compound, space group, case, observed, functional, result
BeN2Si, "P-6m2, #187", -, -, DFT-PBE, lowest optical phonon at the zone centre (negative if imaginary) -465.4 cm⁻¹
Ge3Si2Sn, "Imm2, #44", under uniaxial strain of -2% in the [010] direction, -, GFN1-xTB (tight binding), lowest optical phonon at the zone centre (negative if imaginary) 49.78 cm⁻¹
fluorite-type Al2Cu, Fm-3m, at 5 GPa, -, DFT-PBEsol, lowest optical phonon at the zone centre (negative if imaginary) 289.0 cm⁻¹
Cd4SSe2Te, Pmm2, -, -, PET-OMAD-S+D3(BJ) (machine-learned potential), lowest optical phonon at the zone centre (negative if imaginary) 26.65 cm⁻¹
Mg3O6W, "R-3, #148", -, -, PET-MAD-S 1.6+D3(BJ) (machine-learned potential), lowest optical phonon at the zone centre (negative if imaginary) 106.2 cm⁻¹
CoMnTe2, "P-3m1, #164", -, -, PET-OMat-S (machine-learned potential), lowest optical phonon at the zone centre (negative if imaginary) 122.0 cm⁻¹
Fe3IrPt3Ni5, Pmmm, -, -, MACE-MPA-0 (machine-learned potential), lowest optical phonon at the zone centre (negative if imaginary) 86.34 cm⁻¹
ordered Sn0.75Ge0.25, "P-4m2, #115", under biaxial strain of -2.4% in the (001) plane, -, PW91, lowest optical phonon at the zone centre (negative if imaginary) 40.26 cm⁻¹
AlAs, -, under biaxial strain of -0.5% in the (001) plane, -, WC, lowest optical phonon at the zone centre (negative if imaginary) 355.5 cm⁻¹
wurtzite CdTe, -, under biaxial strain of +1.6% in the (0001) plane, -, SevenNet-l3i5+D3(BJ) (machine-learned potential), lowest optical phonon at the zone centre (negative if imaginary) 23.55 cm⁻¹
BaMgSe2, "R-3m, #166", pressure: 6 GPa, -, DFT-PBE, lowest optical phonon at the zone centre (negative if imaginary) 106.1 cm⁻¹; mean electronic relative permittivity 6.668
NiRu2, "P-3m1, #164", -, -, SevenNet-0 (machine-learned potential), lowest optical phonon at the zone centre (negative if imaginary) 52.89 cm⁻¹
rock salt BaSe, "Fm-3m, #225", under biaxial strain of -0.75% in the (001) plane, "unstrained BaSe (rock-salt, Fm-3m): electronic permittivity 4.97", DFT-PBEsol, lowest optical phonon at the zone centre (negative if imaginary) 104.1 cm⁻¹; mean electronic relative permittivity 5.625
tetragonal OSZr, -, under biaxial strain of -1% in the (001) plane, -, DFT-PBE, lowest optical phonon at the zone centre (negative if imaginary) 163.4 cm⁻¹
ordered W0.5Mo0.5Se2, "P-6m2, #187", -, -, PBE+D3(BJ), lowest optical phonon at the zone centre (negative if imaginary) 28.46 cm⁻¹; mean electronic relative permittivity 13.73; long-wavelength refractive index (mean over directions) 3.705
AlN, -, -, "electronic permittivity 4.6, refractive index 2.15 (at 413.3 nm)", DFT-PBEsol, lowest optical phonon at the zone centre (negative if imaginary) 235.7 cm⁻¹; mean electronic relative permittivity 4.532; long-wavelength refractive index (mean over directions) 2.129; birefringence (extraordinary less ordinary index) 0.054